Calculations on a neutral H vacancy (site 1 of 2) in hilgardite-1A (Ca2H2B5O10Cl) in P1 (40-atom cell, from the pure elements) with PBEsol yield a formation enthalpy of 2.99 eV.
With r²SCAN-L, we obtain for a neutral Ag vacancy (site 2 of 2) in Ba2Ag2Se3 in P-1 (28-atom cell, from the pure elements) (remark: doubtful: it includes the strain energy of another functional's geometry) a formation enthalpy of 0.87 eV.
Calculations on a neutral native magnesium interstitial in Mg2In9Ga in P4/mmm (24-atom supercell, elemental reference states) with PBEsol yield a formation enthalpy of 0.06 eV.
Calculations on a neutral silver vacancy defect (site 2 of 4) in Ag5Cu3 in Cm (in the copper-rich limit, using a cell of 32 atoms) with r²SCAN+rVV10 yield a formation enthalpy of 1.17 eV.
Calculations on a neutral Mo vacancy (next to 3 Al, 10 Mo and 1 Ti) in TiMo6Al in C2/m (24-atom cell, from the pure elements) with MACE-MPA-0 (machine-learned potential) yield a formation enthalpy of 2.63 eV.
Calculations on a neutral Ti-on-Hf antisite in HfTiN in P3m1 (27-atom cell, from the pure elements) with PBEsol yield a formation enthalpy of -0.16 eV.
With r²SCAN+SOC, we obtain for a neutral selenium vacancy defect (site 6 of 7) in W3MoSSe7 in Pm (24-atom supercell, elemental reference states) (remark: doubtful: it includes the strain energy of another functional's geometry) a formation enthalpy of 2.91 eV.
With MS-PBEl, we obtain for a neutral iron-on-titanium antisite in TiFeNiAl in F-43m (32-atom supercell, elemental reference states) (remark: doubtful: it includes the strain energy of another functional's geometry) a formation enthalpy of 1.06 eV.
Calculations on a neutral nitrogen vacancy defect in silver nitrate in R-3c (30-atom supercell, elemental reference states) with MACE-MPA-0 (machine-learned potential) yield a formation enthalpy of 2.38 eV.
With HSE06, we obtain for a neutral iron-on-silicon antisite in TiFeSi in Pnma (24-atom supercell, elemental reference states) (remark: doubtful: it includes the strain energy of another functional's geometry) a formation enthalpy of 5.00 eV.
With AM05, we obtain for neutral oxygen in an interstitial position in LaCr2Si2C in P4/mmm (24-atom supercell, elemental reference states) (remark: doubtful: it includes the strain energy of another functional's geometry) a formation enthalpy of -1.65 eV.
Calculations on a neutral platinum vacancy defect in MgPtPdAg in Pmmm (32-atom supercell, elemental reference states) with HSE06 (remark: doubtful: it includes the strain energy of another functional's geometry) yield a formation enthalpy of 1.41 eV.
Calculations on a neutral Se interstitial in Zn8SSe7 in P1 (32-atom cell, from the pure elements) with PBEsol yield a formation enthalpy of 2.19 eV.
Calculations on a neutral nitrogen vacancy defect (site 1 of 3) in Hf5TiN5 in C2/m (33-atom supercell, elemental reference states) with HSE06 (remark: doubtful: it includes the strain energy of another functional's geometry) yield a formation enthalpy of 3.27 eV.
With r²SCAN, we obtain for a neutral strontium-on-gold antisite in SrPd3Au2 in P6/mmm (36-atom supercell, elemental reference states) a formation enthalpy of 0.08 eV.
Calculations on a neutral indium vacancy defect in beta-indium monoselenide (in the selenium-rich limit, using a cell of 32 atoms) with r²SCAN+D3(BJ) yield a formation enthalpy of 1.65 eV.
Calculations on a neutral selenium vacancy defect (site 3 of 4) in SnGeSi2Se8 in C2 (48-atom supercell, elemental reference states) with PBEsol yield a formation enthalpy of 1.37 eV.
Calculations on a neutral Sn vacancy (site 3 of 4) in SrY2Sn9 in P4/mmm (24-atom cell, from the pure elements) with rSCAN (remark: doubtful: it includes the strain energy of another functional's geometry) yield a formation enthalpy of 0.55 eV.
With r²SCAN, we obtain for a neutral yttrium-on-scandium antisite (site 2 of 2) in YScN2 in P2/m (24-atom supercell, elemental reference states) a formation enthalpy of 0.63 eV.
With PBEsol, we obtain for a neutral rhodium-on-hafnium antisite in HfRhP in P31m (27-atom supercell, elemental reference states) a formation enthalpy of 2.32 eV.
With MACE-MPA-0 (machine-learned potential), we obtain for a neutral Ni vacancy in Fe2NiZnN in P4/mmm (30-atom cell, from the pure elements) a formation enthalpy of 0.96 eV.
Calculations on a neutral chromium vacancy defect (14-fold site) in Mo4Cr5 in I4/mmm (in the molybdenum-rich limit, using a cell of 27 atoms) with PBEsol yield a formation enthalpy of 2.63 eV.
Calculations on a neutral native sulfur interstitial in CdZnS2 in P-4m2 (32-atom supercell, elemental reference states) with WC (remark: doubtful: it includes the strain energy of another functional's geometry) yield a formation enthalpy of 1.51 eV.
Calculations on neutral nitrogen in an interstitial position in TaNb8 in I4/mmm (in the tantalum-rich limit, using a cell of 27 atoms) with r²SCAN+SOC yield a formation enthalpy of -2.83 eV.
With LDA, we obtain for a neutral Ti-on-Mg antisite in MgAg2TiSe4 in I-4 (32-atom cell, from the pure elements) (remark: doubtful: it includes the strain energy of another functional's geometry) a formation enthalpy of 1.52 eV.
With HSE06, we obtain for a neutral indium-on-aluminum antisite (site 2 of 2) in In5Al3N8 in Pm (32-atom supercell, elemental reference states) a formation enthalpy of 3.43 eV.
With AM05, we obtain for a neutral Sb-on-Bi antisite (site 1 of 2) in GeBiSbTe4 in P2 (28-atom cell, from the pure elements) (remark: doubtful: it includes the strain energy of another functional's geometry) a formation enthalpy of 0.23 eV.
With PBEsol, we obtain for a neutral Fr vacancy in FrRbMnF6 in F-43m (36-atom cell, from the pure elements) a formation enthalpy of 5.72 eV.
Calculations on a neutral rhodium vacancy defect (9-fold site) in Y3Rh4In7 in P-1 (28-atom supercell, elemental reference states) with HSE06 (remark: doubtful: it includes the strain energy of another functional's geometry) yield a formation enthalpy of 1.22 eV.
With LDA, we obtain for a neutral titanium vacancy defect in YTi2Al4 in I4/mmm (28-atom supercell, elemental reference states) (remark: doubtful: it includes the strain energy of another functional's geometry) a formation enthalpy of 2.68 eV.
Calculations on a neutral calcium vacancy defect (site 2 of 3) in Ca3Y in P4/nmm (in the calcium-rich limit, using a cell of 32 atoms) with PBEsol yield a formation enthalpy of 1.39 eV.
With rev-vdW-DF2, we obtain for a neutral germanium-on-platinum antisite in IrPtGe in F-43m (24-atom supercell, elemental reference states) (remark: doubtful: it includes the strain energy of another functional's geometry) a formation enthalpy of 1.83 eV.